Ir2NiMg3 [Cmmm, no. 65]
functional: DFT-r2SCAN
density of states at the Fermi level: 0.37 per eV per atom

Hg3TlSe2 [C2/m, no. 12]
functional: r²SCAN+rVV10
density of states at the Fermi level: 0.003 per eV per atom